With r²SCAN+rVV10 shifted to the HSE06 gap, we obtain for monoclinic RbLiErCl5 (C2/c, No. 15) a refractive index at long wavelengths of 1.64, an electronic permittivity of 2.70, a refractive index at 589 nm of 1.66, a birefringence at long wavelengths of 0.017, a birefringence at 589 nm of 0.018 and a Abbe number of 44.
With r²SCAN shifted to the HSE06 gap, we obtain for defect chalcopyrite HgGa2S4 (I-4, No. 82) a refractive index at long wavelengths of 2.43, an electronic permittivity of 5.93, a refractive index at 589 nm of 2.59, a birefringence at long wavelengths of 0.045, a birefringence at 589 nm of 0.055 and an onset of direct absorption at 1 per μm of 2.69 eV. Experiment gives it a refractive index of 2.5549 (at 600.9 nm, along c, 298 K) and a size of the birefringence of 0.06 (defect chalcopyrite, approximate).
With r²SCAN+rVV10 shifted to the HSE06 gap, we obtain for trigonal W3MoSe4S4 (P3m1, No. 156) a refractive index at long wavelengths of 3.47, an electronic permittivity of 12.0, a refractive index at 589 nm of 4.23, a birefringence at long wavelengths of 0.731, a birefringence at 589 nm of 1.406 and an onset of direct absorption at 1 per μm of 1.83 eV.
Calculations on triclinic Cu3Cr4(PO4)6 (P-1, No. 2) with r²SCAN+U shifted to the HSE06 gap yield a refractive index at long wavelengths of 1.84, an electronic permittivity of 3.37, a refractive index at 589 nm of 1.88, a birefringence at long wavelengths of 0.099, a birefringence at 589 nm of 0.132 and a Abbe number of 20.
Calculations on HoPaN2Se (I4mm) with r²SCAN shifted to the HSE06 gap yield a refractive index at long wavelengths of 2.88, an electronic permittivity of 8.27, a refractive index at 589 nm of 3.17, a birefringence at long wavelengths of 0.279, a birefringence at 589 nm of 0.374 and an onset of direct absorption at 1 per μm of 2.66 eV.
With r²SCAN+rVV10 shifted to the HSE06 gap, we obtain for orthorhombic Fr2Pt3Te4 (Fmmm, No. 69) a refractive index at long wavelengths of 2.87, an electronic permittivity of 8.25, a refractive index at 589 nm of 3.50, a birefringence at long wavelengths of 0.071, a birefringence at 589 nm of 0.177 and an onset of direct absorption at 1 per μm of 1.95 eV.
Calculations on trigonal CaPtV2O8 (P-3m1, No. 164) with r²SCAN shifted to the HSE06 gap yield a refractive index at long wavelengths of 2.16, an electronic permittivity of 4.68, a refractive index at 589 nm of 2.26, a birefringence at long wavelengths of 0.008, a birefringence at 589 nm of 0.028 and a Abbe number of 15.
With r²SCAN+rVV10 shifted to the HSE06 gap, we obtain for monoclinic CsNaNp2Cl8 (C2/m, No. 12) a refractive index at long wavelengths of 1.76, an electronic permittivity of 3.11, a refractive index at 589 nm of 1.79, a birefringence at long wavelengths of 0.008, a birefringence at 589 nm of 0.009 and a Abbe number of 38.
With r²SCAN+rVV10 shifted to the HSE06 gap, we obtain for Ca5Te4S (Immm) a refractive index at long wavelengths of 2.39, an electronic permittivity of 5.73, a refractive index at 589 nm of 2.56, a birefringence at long wavelengths of 0.009, a birefringence at 589 nm of 0.012 and an onset of direct absorption at 1 per μm of 3.25 eV.
With r²SCAN+rVV10 shifted to the HSE06 gap, we obtain for monoclinic RbAgInBr6 (C2, No. 5) a refractive index at long wavelengths of 2.07, an electronic permittivity of 4.27, a refractive index at 589 nm of 2.15, a birefringence at long wavelengths of 0.410, a birefringence at 589 nm of 0.259 and an onset of direct absorption at 1 per μm of 1.25 eV.
With r²SCAN+rVV10 shifted to the HSE06 gap, we obtain for BaCdOTe (P63mc) a refractive index at long wavelengths of 2.33, an electronic permittivity of 5.44, a refractive index at 589 nm of 2.50, a birefringence at long wavelengths of 0.149, a birefringence at 589 nm of 0.223 and an onset of direct absorption at 1 per μm of 2.61 eV.
With r²SCAN shifted to the HSE06 gap, we obtain for tetragonal RbK3(O2)4 (I4/mmm, No. 139) a refractive index at long wavelengths of 1.51, an electronic permittivity of 2.27, a refractive index at 589 nm of 1.59, a birefringence at long wavelengths of 0.121, a birefringence at 589 nm of 0.026 and an onset of direct absorption at 1 per μm of 2.47 eV.
Calculations on rhombohedral CaMgPBr (R-3m, No. 166) with r²SCAN+rVV10 shifted to the HSE06 gap yield a refractive index at long wavelengths of 2.24, an electronic permittivity of 5.03, a refractive index at 589 nm of 2.37, a birefringence at long wavelengths of 0.025, a birefringence at 589 nm of 0.043 and a Abbe number of 13.
With r²SCAN+rVV10 shifted to the HSE06 gap, we obtain for C12H8CdN8 (C2/c) a refractive index at long wavelengths of 1.96, an electronic permittivity of 3.82, a refractive index at 589 nm of 2.04, a birefringence at long wavelengths of 0.702, a birefringence at 589 nm of 0.816 and a Abbe number of 14.
With r²SCAN shifted to the HSE06 gap, we obtain for orthorhombic Ba2SrCrN4 (Pmmn, No. 59) a refractive index at long wavelengths of 2.50, an electronic permittivity of 6.26, a refractive index at 589 nm of 2.75, a birefringence at long wavelengths of 0.073, a birefringence at 589 nm of 0.151 and an onset of direct absorption at 1 per μm of 2.50 eV.
With r²SCAN shifted to the HSE06 gap + SOC, we obtain for RaPoI (Immm) a refractive index at long wavelengths of 2.39, an electronic permittivity of 5.70, a refractive index at 589 nm of 2.26, a birefringence at long wavelengths of 0.633, a birefringence at 589 nm of 0.406 and an onset of direct absorption at 1 per μm of 1.45 eV.
Calculations on monoclinic AuScTe2 (P21/c, No. 14) with r²SCAN+rVV10 shifted to the HSE06 gap yield a refractive index at long wavelengths of 3.42, an electronic permittivity of 11.7, a refractive index at 589 nm of 4.41, a birefringence at long wavelengths of 0.514, a birefringence at 589 nm of 1.088 and an onset of direct absorption at 1 per μm of 1.28 eV.
With r²SCAN+U+rVV10 shifted to the HSE06 gap, we obtain for rhombohedral CsCr(NH3)6(ClO4)2Cl2 (R-3, No. 148) a refractive index at long wavelengths of 1.60, an electronic permittivity of 2.55, a refractive index at 589 nm of 1.61, a birefringence at long wavelengths of 0.002, a birefringence at 589 nm of 0.002 and a Abbe number of 61.
With r²SCAN+rVV10 shifted to the HSE06 gap, we obtain for trigonal RbHg2UCl6 (P-3m1, No. 164) a refractive index at long wavelengths of 1.90, an electronic permittivity of 3.60, a refractive index at 589 nm of 2.00, a birefringence at long wavelengths of 0.012, a birefringence at 589 nm of 0.019 and an onset of direct absorption at 1 per μm of 2.61 eV.
With r²SCAN shifted to the HSE06 gap, we obtain for monoclinic Ti9SnO20 (C2/m, No. 12) a refractive index at long wavelengths of 2.38, an electronic permittivity of 5.65, a refractive index at 589 nm of 2.48, a birefringence at long wavelengths of 0.183, a birefringence at 589 nm of 0.198 and a Abbe number of 17.
Calculations on trigonal Cs3CaZn2F9 (P-3m1, No. 164) with r²SCAN shifted to the HSE06 gap yield a refractive index at long wavelengths of 1.56, an electronic permittivity of 2.42, a refractive index at 589 nm of 1.56, a birefringence at long wavelengths of 0.000, a birefringence at 589 nm of 0.000 and a Abbe number of 89.
With r²SCAN+rVV10 shifted to the HSE06 gap, we obtain for monoclinic NH4(H3PO4)(H2PO4) (P21/c, No. 14) a refractive index at long wavelengths of 1.52, an electronic permittivity of 2.30, a refractive index at 589 nm of 1.53, a birefringence at long wavelengths of 0.055, a birefringence at 589 nm of 0.056 and a Abbe number of 90.
With r²SCAN shifted to the HSE06 gap, we obtain for orthorhombic La2AgSbS5 (Cmc21, No. 36) a refractive index at long wavelengths of 3.25, an electronic permittivity of 10.5, a refractive index at 589 nm of 3.18, a birefringence at long wavelengths of 0.254, a birefringence at 589 nm of 0.261 and an onset of direct absorption at 1 per μm of 1.05 eV.
Calculations on cubic Zn4P6N12S (I-43m, No. 217) with r²SCAN shifted to the HSE06 gap yield a refractive index at long wavelengths of 2.00, an electronic permittivity of 4.00, a refractive index at 589 nm of 2.03, a Abbe number of 45, an onset of direct absorption at 1 per μm of 6.13 eV and a theoretical onset above band gap of 0.30 eV.